Formula & System & Theory & Remark & Result \\
\hline
D022 niobium trialuminide & D0_22 structure & RPBE + Boltzmann transport & the same calculation in r2SCAN missed its lab check & ρ$_a$(373 K), phonon-limited 36.0 μΩ cm; electrical resistivity due to phonon scattering at 373 K, current along c 26.8 μΩ cm; average electrical resistivity over crystal directions at 373 K, phonon scattering only 32.3 μΩ cm \\
the gas-phase reaction [Ca(OMe)2]2 → 2 Ca(OMe)2 & - & a collision-limit estimate on PBE0-D3(BJ) & not checked against measurements & upper-limit estimate of log10(k$_∞$ / s⁻¹) at T = 200 °C -8.2; upper-limit estimate of log10(k$_∞$ / s⁻¹) at T = 300 °C -3.7; upper-limit estimate of log10(k$_∞$ / s⁻¹) at T = 400 °C -0.5 \\